First-principles data

- interstitial O in amorphous In-Ga-Zn oxide (In:Ga:Zn = 10:1:1): HISS (remark: a learned potential made the glass; not checked against measurements, and a related check on crystals missed) σ of ε(0/-2) over sites 0.17 eV, σ[ε(0/-2) − EV] over sites 0.16 eV
- gaseous PH2Br, name: bromophosphine: PBE0-D3(BJ)//ωB97X-D3(BJ) first vertical ionization energy 9.82 eV
- B2H6 adsorbed at the bare (100) facet of TiN, coverage 0.86 × 10¹⁴ cm⁻², molecular state: rev-vdW-DF2 (remark: the same calculation in r2SCAN+rVV10 missed its lab check) adsorption energy (negative if bound) -0.45 eV
- amorphous SiO2 with 4.1 OH per nm², reaction O-H* + HfCl4 → O-HfCl3* + HCl at a full inhibitor layer of butanoic acid (bound by nPrCOOH + OH* → C4H7O2* + H2O; 3.4 per nm²), less one molecule per cell,, 1.45 nm² cell, gas at 10 Pa: transition-state theory on r2SCAN+rVV10 (remark: not checked against measurements; one patch of a glass that a learned potential made; the separated products may be too high; the slab has a lower form; with estimated vibrations) −kB d ln k_des/d(1/T) of the gaseous product at 250 °C 0.52 eV, log10 of the prefactor of desorption of the gaseous product in s⁻¹ at 250 °C 15.6, log10 of the rate coefficient for desorption of the gaseous product in s⁻¹ at 250 °C 10.6
- reaction [TaF4(OH)(H2O)](aq) ⇌ [TaF4(OH)2]⁻(aq) + H⁺(aq): r2SCAN-D4/SMD//B3LYP-D4 with no outer waters and a literature proton hydration energy (remark: the same calculation in ωB97M-V/SMD missed its lab check; the method's mean absolute error on like measurements is 4.0 log units) pK_a at 25 °C -2.3
- InGaZnO4 with an amorphous structure, In atom (with a share of the trapped electrons; neighbours O at 2.16, 2.16, 2.21 and 2.29 Å; nearest metal Zn at 2.79 Å; 1.71 Å from the defect) at an O vacancy (charge 0; the missing O was bonded to 1 In and 3 Zn; nearest metals Zn at 1.6 Å, In at 1.7 Å, Zn at 1.8 Å, Zn at 2.8 Å and Zn at 3.3 Å): r2SCAN ΔSCF (remark: not checked against measurements; a learned potential made the glass; includes a lasting rearrangement of the glass) indium 3d core-level binding energy minus its mean value in the film without defects -0.52 eV
- PtAl2 in Fm-3m, (331) surface, outer planes as cut: Pt/Al/Al/Pt at depths of 0.0/0.3/1.0/1.4 Å: optB88-vdW//rev-vdW-DF2 (remark: not checked against measurements) γ_surf (at mid-range chemical potentials) 1.75 J m-2
- the reaction CCHCHCCC* → CCHCHCC* + C* on Ru(10-11): r2SCAN+rVV10//rev-vdW-DF2 (remark: not checked against measurements) ΔE_rxn (species adsorbed separately) -0.35 eV
- Al0.67Sc0.33N:Mg,Ti (8.33 and 8.33 cat%, respectively), layered hexagonal structure with the layers fixed flat, zero stress, one Al24Sc16Ti4Mg4N48 special quasirandom structure (SQS): HSE06 on r2SCAN+rVV10 geometries (remark: this method missed its lab check) theoretical band gap Eg (counting any defect levels) 1.85 eV
- gaseous TiCpCl, name: chloro(cyclopentadienyl)titanium: r2SCAN-D4//ωB97X-D3(BJ) (remark: the singlet is spin-contaminated, so the true gap is probably about twice this) electronic energy difference (singlet minus triplet) 0.36 eV
- decomposition of H2O* to OH* + H* over silicon-terminated CoSi2(111) with preadsorbed oxygen (10.8 atoms/nm²), simulation cell of 1.12 nm² in the surface plane: harmonic transition-state theory on r2SCAN+rVV10//rev-vdW-DF2 (remark: the same calculation in rev-vdW-DF2 missed its lab check on clean surfaces' barriers; the surface itself rearranges; the layer rearranges into a lower form than its reference; the layer has a lower arrangement that the search missed; the barrier may be too high, as the path starts above the reactants' lowest state; counts from the reactant's rearranged layer; the top may be too high, as its layer is in a higher form than the reactant's; may include a further rebuilding of the surface; may be too fast, as any rise to the separated fragments isn't counted) decadic logarithm of the forward rate coefficient in s⁻¹ at 200 °C -3.1, decadic logarithm of the forward rate coefficient in s⁻¹ at 300 °C -0.3, decadic logarithm of the forward rate coefficient in s⁻¹ at 400 °C 1.6
- gas-phase ion-pair formation e⁻ + Al(NEtMe)3 → Al(NEtMe)2⁻ + NEtMe⁺ (rearranged) + e⁻: PBE0-D3(BJ)//ωB97X-D3(BJ) (remark: not checked against measurements) thermochemical threshold at 0 K 7.87 eV
- aqueous cleavage of the In-O bond of In(OH)2(H2O)-OSi(OH)3 (a cluster model of a silicate of In) by water, extra explicit H2O: 3, medium: pure water, reaction: hydrolysis: ωB97M-V/SMD//B3LYP-D4 (remark: this method missed its lab check; the metal has fewer neighbors than in many solids, so may react far more easily than its film; the metal may hold too few waters; ωB97M-V's barriers on metals are below measured ones; forms with a further bridge, which can be much lower, were left out) electronic part (gas phase) of the Gibbs activation barrier at 25 °C 38.6 kJ mol⁻¹, contribution of implicit solvation to the free energy of activation at 25 °C -9.0 kJ mol⁻¹, ΔZPE‡ at 25 °C -2.8 kJ mol⁻¹, thermal enthalpy contribution to ΔG‡ at 25 °C -1.9 kJ mol⁻¹, entropic component of the activation free energy (−TΔS, 25 °C) 3.8 kJ mol⁻¹
- YRh3Si2 in P6/mmm, r2SCAN structure: LAK + Boltzmann transport with a constant mean free path (remark: the same calculation in r2SCAN missed its lab check; so anisotropic that a polycrystal's value can lie far from the mean) apparent carrier concentration from the magnitude of the mean Hall coefficient at 295 K 1.73 ×10²² cm⁻³, Hall mobility μH at 295 K per nanometer of mean free path 2.15 cm²/Vs
- single V atom on freestanding monolayer h-BN with one N vacancy, as adsorbed, incident from above: r2SCAN+rVV10 (remark: this method missed its lab check) signed height from the midplane of the layer, positive above 1.78 Å
- mono-H-terminated Si(111), one H per top-layer Si, etch step (*Si)SiF3 + H2O(g) → *SiH + SiF3(OH)(g) (H2O breaking the last Si-Si back bond; once the site has reacted with 2 HF), lateral cell area of 1.15 nm²: rev-vdW-DF2//r2SCAN+rVV10 (remark: not checked against measurements) pre-reaction adsorption energy, negative for a bound state -0.19 eV, ΔEr from isolated reactants to desorbed products -1.25 eV, ΔE from separated reactants to adsorbed products, prior to desorption -1.58 eV, ΔE_des of the gaseous product 0.33 eV
- the reactant complex of the gas-phase ligand exchange WOF4 + AlH3 → WH(O)F3 + AlH2F, singlet: PBE0-D3(BJ)//ωB97X-D3(BJ) (remark: not checked against measurements) H_rel (298 K, separated reactants as zero) -91.9 kJ mol⁻¹
- H2SO4-mediated Si–N bond cleavage in the Si(NHSiH3)2F-NHSiH3 cluster model of SiN_x in water, associative mechanism, 3 additional explicit waters, preformed etchant complex at 1 mol/L: B3LYP-D4/C-PCM (remark: this method missed its lab check; another path, with a much lower barrier, may be taken instead; ωB97M-V's Si-N barriers are far below those from measured etch rates) rise in G at 25 °C evaluated between the same two points as the ωB97M-V barrier 23.8 kJ mol⁻¹
- O at the coincidence interface of Cu(111) with O-terminated α-Al2O3(0001), area per solute 0.72 nm², supercell with 13:4 surface cells, rotation angle 13.9°, in-plane strains in Al2O3 of -4.2% and -4.2%: r2SCAN (remark: not checked against measurements; an idealized interface, with no sites tried inside the Al2O3; the host has moments that may be an artifact; the conductor would break within itself first; the fracture surfaces are metastable; the bare oxygen-rich face may have a lower form) free-surface segregation energy (interstitial, bulk Cu reference, solute on the Cu fracture face, negative = binding) -2.29 eV
- rutile SnO2 in P42/mnm, Ni on Sn's site: G0W0@r2SCAN + r2SCAN relaxation energies (remark: less sure for a partly filled d or f shell; the host's gap may be too narrow; not converged with the cell's size; not checked against measurements) trap level Et − Ev (0/-) 2.12 eV
- exchange reaction MoF6(g) + AlI3(g) → MoF5I(g) + AlFI2(g): ωB97M-V//ωB97X-D3(BJ) (remark: not checked against measurements) ΔrH(298 K) 15.4 kJ mol⁻¹, Gibbs free energy of the products relative to the reactants at 100 °C and 1 bar 4.7 kJ mol⁻¹, Gibbs free energy of the products relative to the reactants at 200 °C and 1 bar 1.8 kJ mol⁻¹, Gibbs free energy of the products relative to the reactants at 300 °C and 1 bar -1.1 kJ mol⁻¹, Gibbs free energy of the products relative to the reactants at 400 °C and 1 bar -4.1 kJ mol⁻¹
- HCl adsorbed on bare Rh(111), coverage 1.01 per nm², reacted: split into Cl (on Rh) and H (on Rh), 1 Cl-H bond opened: vdW-DF2 (remark: the same calculation in r2SCAN+rVV10 missed its lab check; other products may be lower) energy of reactive adsorption from the gas phase, negative for exothermic adsorption -1.25 eV
- gaseous GeF4(NHMe2)⁻, doublet, in loosely held pieces, anion of: (dimethylamine)tetrafluorogermanium: ωB97X-D3(BJ) zero-point energy EZP 2.769 eV
- reaction Ir(acac)3(g) → Ir(s) + 27/4 C(s) + 3 CO2(g) + 21/4 CH4(g), acac: acetylacetonate: rev-vdW-DF2 (remark: this method missed its lab check, putting depositions too far uphill) reaction energy from total electronic energies -4.68 eV, free energy change of the reaction at 200 °C, 1 bar of each gas -9.81 eV, free energy change of the reaction at 300 °C, 1 bar of each gas -10.78 eV, free energy change of the reaction at 400 °C, 1 bar of each gas -11.72 eV